Calculated properties

Q: What does GGA-PBEsol give for Pt8Ge(001) (I4/mmm) (slab thickness = 4.0 Å)?
A: The work function is 5.6 eV.